{"compound": "Al4AuPd", "space_group": "P4/mmm", "system": "(101) surface, 6.9 Å thick layer", "method": "HSE06", "remark": "doubtful", "work function [eV]": 4.29}
{"compound": "Ag2Al2STe3", "space_group": "C2", "method": "r²SCAN", "density [g/cm³]": 5.071, "mean distance to the nearest neighbour [Å]": 2.486, "lattice constant a [Å]": 12.99, "lattice constant b [Å]": 6.276, "lattice constant c [Å]": 6.152, "β of the conventional cell [°]": 116.7}
{"compound": "Ga2HfZn", "space_group": "P4/mmm", "system": "neutral Ga vacancy, 32-site supercell", "method": "r²SCAN", "mean outward shift of the defect site's first shell of neighbours [Å]": -0.052, "largest shift of a host atom [Å]": 0.131}
{"compound": "La6SiP2Se3", "space_group": "C2/m", "method": "PBEsol", "density of states within about 0.4 eV of the Fermi level [states/eV per atom]": 0.356}
{"compound": "NbO4Rh", "space_group": "P2/c", "system": "(001) surface, 5.1 Å thick layer", "method": "HSE06", "calculated smallest direct gap [eV]": 2.327}
{"compound": "As3Ga5N2", "space_group": "C2", "method": "r²SCAN", "lattice constant a [Å]": 11.45, "lattice constant b [Å]": 5.181, "lattice constant c [Å]": 8.149}
{"compound": "EuIrSn2", "space_group": "Cmcm", "system": "(010) surface, 16.5 Å thick layer", "method": "HSE06", "work function [eV]": 2.93}
{"compound": "Au2SnBi", "space_group": "Pmmn", "system": "(100) surface, 6.6 Å film", "method": "PBEsol", "work function [eV]": 4.50}
{"compound": "BiTe3Y4", "space_group": "Cmmm", "system": "neutral Bi vacancy, vs. pure elements, 32 atoms/cell", "method": "r²SCAN", "defect formation energy [eV]": 3.05}
{"compound": "At3La", "system": "I substitutional on At (2-fold site) in a sheet, 1/24 substitution", "method": "r²SCAN", "lattice constant a [Å]": 4.510, "lattice constant b [Å]": 10.48, "height between the outermost atoms [Å]": 5.062, "mean distance from the doped site to its 2 nearest neighbours [Å]": 3.201, "change in area per atom [%]": -0.089}
{"compound": "Ga2IrRuSr", "space_group": "I-4m2", "system": "neutral Ga-on-Ru antisite defect, 25-site supercell", "method": "HISS", "density of states within about 0.4 eV of the Fermi level [states/eV per atom]": 0.292}
{"compound": "Au3In3Sb", "space_group": "R-3", "system": "Sn substitutional on In, 1/12 substitution", "method": "HSE06", "remark": "doubtful: it includes the strain energy of another functional's geometry", "substitution energy [eV]": 0.27}
{"compound": "IScTe", "space_group": "Pmmn", "method": "HSE06+D3", "calculated smallest direct gap [eV]": 1.491, "hole mass (harmonic mean over directions) [m_e]": 0.354}
{"compound": "Hf3TiTe8", "space_group": "R-3m", "system": "sheet, 3 layers", "method": "MS-B86bl", "remark": "doubtful", "density of states within about 0.2 eV of the Fermi level [states/eV per atom]": 0.234}
{"compound": "S3Sn2Tl2", "space_group": "C2/c", "system": "Ge substitutional on Sn, 1/8 substitution", "method": "HSE06", "remark": "doubtful: it includes the strain energy of another functional's geometry", "substitution energy [eV]": 0.42}
{"compound": "Ge2Rh4Y", "space_group": "P42/mnm", "method": "PBEsol", "volume [Å³/atom]": 15.8}